tantalum grain-boundary diffusion along the CSL Σ5 (210)[001] symmetric tilt boundary in face-centred cubic copper
functional: r2SCAN
remark: this method missed its lab check
Em^[001] (Ta interstitial/interstitialcy): 1.69 eV
Em^[1-20] (Ta interstitial/interstitialcy): 1.69 eV